Calculated properties

WTe2, sheet by PBEsol -> conduction band minimum below the vacuum level 3.5 eV